formula & symmetry & case & method & remark & result & measured \\
\hline
InGaAlSb3 & Pm & Cd substituting for Al (site 2 of 2), 1 in 4 & LDA & doubtful: it includes the strain energy of another functional's geometry & ΔE_sub 0.67 eV & - \\
Ir₃Co(112̄0) & P6̄m2 & 8.1 Å thick film & MACE-MPA-0 (machine-learned potential) & - & E_surf 2.64 J/m² & - \\
TiTa₄NbC₆ & P3m1 & V_Ta (q = 0) (site 3 of 4), supercell of 48 atoms & MS-B86bl & - & average DOS within approximately ±0.4 eV of the Fermi level 0.295 states/eV per atom & - \\
Ti₂Si & P6₃/mmc & - & GGA-PBEsol & - & V/N 14.6 Å³/atom & - \\
Ba₂CoB₂O₆ & C2/m & - & PBEsol+U & not the ground state & maximum site-projected spin moment 2.741 μ_B & - \\
GeBi₄Se₇ & P3̄m1 & Te_Se (site 1 of 4), 1 of 21 replaced & mTASK & - & calculated widest band gap in the vicinity of the Fermi level 1.258 eV; calculated E_gap (HOMO-LUMO) 1.258 eV & - \\
In₄NP₃(112̄0) & P3m1 & 6.0 Å thick film & GGA-PBEsol & - & E_surf 0.60 J/m² & - \\
Ir₃Co₄ & R3̄m & - & GGA-PBEsol & - & elastic constant C13 138.1 GPa; elastic constant C33 511.6 GPa; elastic constant C44 131.3 GPa; maximum site-projected spin moment 1.700 μ_B; VRH Poisson's ratio 0.263; polycrystalline longitudinal sound velocity 5.658 km s⁻¹ & - \\
TaNb₅As₃P₃ & Imm2 & V_P (q = 0) (site 1 of 3), 48-atom supercell, referenced to the pure elements & HSE & doubtful: it includes the strain energy of another functional's geometry & energy of formation 4.80 eV & - \\
Ba₂MgSO₆(110) & Fm3̄m & 8.2 Å thick film & HSE06@PBE & - & calculated bandgap 2.89 eV & - \\
AgSbS₂ & Pnma & - & GGA-PBEsol & - & enthalpy of formation -0.21 eV per atom & AgSbS2 (phase not stated): formation enthalpy -103 kJ/mol (298 K, EMF) \\
Ir₃Si & I4/mcm & Al_Ir (13-fold site), 1 of 24 replaced & r²SCAN & - & a 5.255 angstrom; length of lattice vector c 7.986 angstrom; ⟨d⟩ from the doped site to its 13 NNs 2.722 angstrom; volume change per atom -0.057 % & - \\